At the r²SCAN level, Sn₄Ir₄Ba₃ in I-43m, #217 shows a field gradient Vzz (Ir) of -2.00 ×10²¹ V/m² and a field gradient's asymmetry (Ir) of 0.00.
According to r²SCAN, BaLaPt2 in P4/mmm has a field gradient Vzz (Pt) of -6.44 ×10²¹ V/m² and a field gradient's asymmetry (Pt) of 0.00.
According to r²SCAN, Zn₄Au₂Cu₅ in C2/m, #12 has a field gradient Vzz (Au) of 5.74 ×10²¹ V/m², a field gradient's asymmetry (Au) of 0.88, a quadrupole coupling size (Au) of 75.9 MHz and a highest NQR line (Au) of 42.6 MHz.
At the r2SCAN+rVV10 level, OsHg₂NaO₄ in I-4m2, #119 shows a field gradient Vzz (Os) of 21.0 ×10²¹ V/m² and a field gradient's asymmetry (Os) of 0.00.
According to r²SCAN, SnPt₇Si₂ in I4/mmm, #139 has a field gradient Vzz (Si) of 0.12 ×10²¹ V/m².
According to r²SCAN, ZrAgAu in Imm2 has a field gradient Vzz (Au) of 4.76 ×10²¹ V/m², a field gradient's asymmetry (Au) of 0.80, a quadrupole coupling size (Au) of 62.9 MHz and a highest NQR line (Au) of 34.6 MHz.
According to r2SCAN+rVV10, ZnIrCa₂ in R3m, #160 has a field gradient Vzz (Ir) of 11.5 ×10²¹ V/m², a field gradient's asymmetry (Ir) of 0.00, a quadrupole coupling size (Ir) of 227 MHz and a highest NQR line (Ir) of 114 MHz.
According to r2SCAN+rVV10, KAuPSe2S in C2/m has a field gradient Vzz (Au) of -47.6 ×10²¹ V/m² and a field gradient's asymmetry (Au) of 0.05.
According to r²SCAN, Ir₃Re in P6₃/mmc, #194 has a field gradient Vzz (Re) of -2.28 ×10²¹ V/m², a quadrupole coupling size (Re) of 107 MHz, a highest NQR line (Re) of 32.1 MHz, a field gradient Vzz (Ir) of 2.14 ×10²¹ V/m² and a field gradient's asymmetry (Ir) of 0.35.
According to r²SCAN, Zn₅Ir₂Ba in Immm, #71 has a field gradient Vzz (Ir) of -3.98 ×10²¹ V/m² and a field gradient's asymmetry (Ir) of 0.76.
At the r²SCAN level, CdHgOSe in Pca2₁, #29 shows a field gradient Vzz (Hg) of -21.4 ×10²¹ V/m², a field gradient's asymmetry (Hg) of 0.17, a quadrupole coupling size (Hg) of 200 MHz and a highest NQR line (Hg) of 101 MHz.
At the r²SCAN level, Sn₃AuBa in I4mm, #107 shows a field gradient Vzz (Au) of -3.39 ×10²¹ V/m² and a field gradient's asymmetry (Au) of 0.00.
At the r²SCAN level, Au₂PdIrBa₈ in P2/m, #10 shows a field gradient Vzz (Ir) of -4.87 ×10²¹ V/m², a field gradient's asymmetry (Ir) of 0.30, a quadrupole coupling size (Ir) of 96.0 MHz and a highest NQR line (Ir) of 48.7 MHz.
According to r²SCAN, SnPt₂Sb in P-6m2, #187 has a field gradient Vzz (Pt) of -12.6 ×10²¹ V/m² and a field gradient's asymmetry (Pt) of 0.00.
According to r2SCAN+rVV10, SnAu₂Cs₂S₄ in Fddd, #70 has a field gradient Vzz (Au) of -53.8 ×10²¹ V/m² and a field gradient's asymmetry (Au) of 0.35.
According to r2SCAN+rVV10, AuY₂Te in Cmcm, #63 has a field gradient Vzz (Au) of 16.3 ×10²¹ V/m², a field gradient's asymmetry (Au) of 0.57, a quadrupole coupling size (Au) of 215 MHz and a highest NQR line (Au) of 113 MHz.